Computed values

crystal & system & theory & remark & result \\
\hline
Si(ads) on CoSi$_{2}$(111) with Si termination & slab area 1.12 × 10⁻¹⁴ cm² per cell & optB88-vdW//rev-vdW-DF2 & not checked against measurements & mean formation energy per adsorbate (0.9 per nm², against SiH4(g) and H2(g)) -0.08 eV; mean formation energy per adsorbate (16.1 per nm², against SiH4(g) and H2(g)) -0.21 eV; mean formation energy per adsorbate (21.5 per nm², against SiH4(g) and H2(g)) 0.33 eV \\
Si adlayer on the Mo(111) surface & slab area 1.2 × 10⁻¹⁴ cm² per cell & RPBE//rev-vdW-DF2 & lies above a mixture of thinner and denser layers in rev-vdW-DF2 & mean formation energy per adsorbate (2.5 per nm², against SiH4(g) and H2(g)) -1.66 eV \\
overlayer of I atoms on the mixed Ni/Si termination of NiSi(010) (axes chosen so that b < a < c) & slab area 1.16 × 10⁻¹⁴ cm² per cell & optB88-vdW//rev-vdW-DF2 & not checked against measurements & mean formation energy per adsorbate (6.1 per nm², against I2(g)) -1.51 eV; mean formation energy per adsorbate (6.9 per nm², against I2(g)) -1.39 eV; mean formation energy per adsorbate (7.8 per nm², against I2(g)) -1.29 eV \\
an adlayer of atomic Al on Ir(100) & 1.19 nm² cell & optB88-vdW//rev-vdW-DF2 & not checked against measurements & mean formation energy per adsorbate (11.8 per nm², against Al(s)) -1.51 eV; mean formation energy per adsorbate (13.4 per nm², against Al(s)) -1.37 eV \\